Computed values

HSE06 gives Zn on Ge's site in cristobalite-like GeSe2 (space group I-42d) (remark: the host's gap may be too narrow) an ε(0/2-) − Ev of 1.12 eV and an Ec − ε(0/2-) of 1.35 eV. r²SCAN predicts that a Hg substitutional on Al in 2H-AlN (net magnetization 2 μB (q = +1), 1 μB (q = 0)) (remark: this method missed its lab check) has an ε(+/0) − Ev of 0.20 eV and an Ec − ε(+/0) of 4.71 eV. r2SCAN with HSE06 band edges gives a Mg interstitial in low quartz (SiO₂) (remark: a lower state may be missing; an unsure finite-size correction; the host's gap may be too narrow; the carriers probably lie mostly on the host's atoms) an ε(2+/0) − Ev of 5.46 eV and an Ec − ε(2+/0) of 2.33 eV. r2SCAN with HSE06 band edges gives a Si interstitial in hexagonal GaN (remark: a lower state may be missing; an unsure finite-size correction; the host's gap may be too narrow) an ε(4+/2+) − Ev of 1.49 eV and an Ec − ε(4+/2+) of 1.73 eV. HSE06 gives W-substitutional Ag in freestanding ML 2H-WSe₂ (remark: such values missed their lab check) an ε(+/0) − Ev of 0.27 eV, an Ec − ε(+/0) of 1.81 eV, a vacuum-referenced (+1/0) charge transition level of -5.21 eV, an ε(0/-) − Ev of 1.21 eV, an Ec − ε(0/-) of 0.86 eV and a vacuum-referenced (0/-1) charge transition level of -4.26 eV. HSE06 predicts that a vacancy of O in monoclinic HfO2 (space group P21/c) (in its lowest form at each charge) (remark: its two charges lie on unlike sites or axes; not checked against measurements) has an ε(+/0) − Ev of 4.03 eV, a pressure coefficient of ε(+1/0) − EV of 2 meV/GPa and a shift per unit pressure of the (+1/0) trap depth measured from the conduction band edge, EC − ET of -1 meV/GPa. r2SCAN with HSE06 band edges + a polaron self-interaction correction gives a W substitutional on C in 3C-SiC (space group F4̄3m, #216) (remark: spin-orbit coupling matters here, and is left out; less sure for a partly filled d or f shell) an ε(2+/+) − Ev of 1.23 eV and an Ec − ε(2+/+) of 1.00 eV. HSE06 predicts that Sb_Ge substitutional impurity in free-standing monolayer GeSe with a puckered honeycomb lattice (remark: the defect holds the carrier little better than the perfect sheet does; the same atoms are lower as another defect; an unsure charge correction; such values missed their lab check) has an ε(-/2-) − Ev of 2.25 eV, an Ec − ε(-/2-) of -0.34 eV and a vacuum-referenced (-1/-2) charge transition level of -2.87 eV. r2SCAN with HSE06 band edges predicts that a Ru substitutional on Ba in tetragonal perovskite BaTiO₃ (remark: the perfect host is probably unstable at 0 K; less sure for a partly filled d or f shell; a charge may not be stable; the host's gap is unsure) has an ε(0/-) − Ev of 2.96 eV, an Ec − ε(0/-) of 0.34 eV, an ε(-/2-) − Ev of 3.19 eV and an Ec − ε(-/2-) of 0.12 eV. r2SCAN+rVV10+SOC predicts that S-substitutional W in freestanding ML 2H-MoS₂ (remark: such values missed their lab check) has an ε(2+/+) − Ev of -0.60 eV, an Ec − ε(2+/+) of 2.33 eV, a vacuum-referenced (+2/+1) charge transition level of -6.73 eV, an ε(+/0) − Ev of 0.76 eV, an Ec − ε(+/0) of 0.97 eV and a vacuum-referenced (+1/0) charge transition level of -5.37 eV. DD-r2SCAN predicts that the N-O pair (N_{Si}–Oᵢ) in diamond cubic Si (space group Fd3̄m, #227) (most stable configuration of each charge state) has an ε(0/-) − Ev of 0.94 eV, a pressure coefficient of ε(0/-1) − EV of -17 meV/GPa and a shift per unit pressure of the (0/-1) trap depth measured from the conduction band edge, EC − ET of 0 meV/GPa. r2SCAN+rVV10+SOC predicts that CN at an selenium site in freestanding monolayer 2H-MoSe₂ (remark: such values missed their lab check) has an ε(+/0) − Ev of 0.61 eV, an Ec − ε(+/0) of 0.85 eV, a vacuum-referenced (+1/0) charge transition level of -4.87 eV, an ε(0/-) − Ev of 1.37 eV, an Ec − ε(0/-) of 0.09 eV and a vacuum-referenced (0/-1) charge transition level of -4.11 eV. HSE06 predicts that a single-atom Sn adsorbate on free-standing puckered SnS monolayer (remark: such values missed their lab check) has an ε(0/-) − Ev of 1.86 eV, an Ec − ε(0/-) of 0.37 eV and a vacuum-referenced (0/-1) charge transition level of -3.35 eV. r2SCAN+rVV10+SOC predicts that Al adatom on freestanding monolayer 1T-HfS₂ (remark: such values missed their lab check) has an ε(2+/+) − Ev of 0.54 eV, an Ec − ε(2+/+) of 1.02 eV and a vacuum-referenced (+2/+1) charge transition level of -6.10 eV. G₀W₀@r2SCAN + r2SCAN+rVV10 relaxation energies gives a H substitutional on S in 2H-WS₂ (space group P6₃/mmc, #194) (remark: not converged with the cell's size; not checked against measurements) an ε(+/0) − Ev of 0.30 eV and an ε(0/-) − Ev of 1.05 eV. HISS predicts that an Y substitutional on La in hexagonal La₂O₃ (space group P3̄m1, #164) (net magnetization 0 μB (q = 0), 1 μB (q = -1)) (remark: the host itself traps this carrier about as well; this method missed its lab check) has an ε(0/-) − Ev of 5.79 eV and an Ec − ε(0/-) of 0.10 eV. HSE06 + a hydrogenic model with r2SCAN's band mass predicts that a W substitutional on In in wurtzite InN (space group P6₃mc, #186) (remark: an unsure finite-size correction; spin-orbit coupling matters here, and is left out; less sure for a partly filled d or f shell; this method missed its lab check) has an ε(3+/2+) − Ev of 0.63 eV, an Ec − ε(3+/2+) of 0.05 eV, an ε(2+/+) − Ev of 0.66 eV, an Ec − ε(2+/+) of 0.02 eV, an ε(+/0) − Ev of 0.68 eV and an Ec − ε(+/0) of 0.00 eV. dielectric-dependent range-separated hybrid r2SCAN predicts that Zr on Se's site in free-standing monolayer 1T-ZrSe2 (remark: such values missed their lab check) has an ε(-/2-) − Ev of 1.84 eV, an Ec − ε(-/2-) of -0.02 eV and a vacuum-referenced (-1/-2) charge transition level of -4.65 eV. HSE06 predicts that a N interstitial in tetragonal PbTiO₃ (space group P4mm, #99) (remark: a lower state may be missing; the host's gap is unsure; this method missed its lab check) has an ε(0/-) − Ev of 1.62 eV, an Ec − ε(0/-) of 1.53 eV, an ε(-/3-) − Ev of 2.47 eV and an Ec − ε(-/3-) of 0.67 eV. r2SCAN+rVV10+SOC gives an adatom of Ni on free-standing pentagonal monolayer PdSe₂ (remark: such values missed their lab check) an ε(+/0) − Ev of -0.45 eV, an Ec − ε(+/0) of 2.05 eV, a vacuum-referenced (+1/0) charge transition level of -6.06 eV, an ε(0/-) − Ev of 1.23 eV, an Ec − ε(0/-) of 0.37 eV and a vacuum-referenced (0/-1) charge transition level of -4.37 eV. HISS predicts that substitutional Ni in C (space group Fd3̄m, #227) (net magnetization 1 μB (q = +1), 2 μB (q = 0)) (remark: the spin is unsure; this method missed its lab check) has an ε(+/0) − Ev of 1.55 eV and an Ec − ε(+/0) of 4.47 eV. HSE06 gives the Al-F pair (Al_{Ga}–Fᵢ) in InGaZnO₄ (space group P2/m, #10) (ordered cation sublattice, most stable configuration taken separately for each charge state) (remark: not checked against measurements) an ε(0/-) − Ev of 1.01 eV, a pressure coefficient of ε(0/-1) − EV of -22 meV/GPa and a shift per unit pressure of the (0/-1) trap depth measured from the conduction band edge, EC − ET of 45 meV/GPa. G₀W₀@r2SCAN + r2SCAN+rVV10 relaxation energies predicts that a B substitutional on Te in ZnTe (space group F4̄3m, #216) (remark: spin-orbit coupling matters here, and is left out; not converged with the cell's size; not checked against measurements) has an ε(-/2-) − Ev of 1.29 eV. HSE06 gives a vacancy of Si in free-standing monolayer MoSi2N4 (remark: an unsure charge correction; such values missed their lab check) an ε(-/2-) − Ev of 1.26 eV, an Ec − ε(-/2-) of 1.03 eV and a vacuum-referenced (-1/-2) charge transition level of -4.54 eV.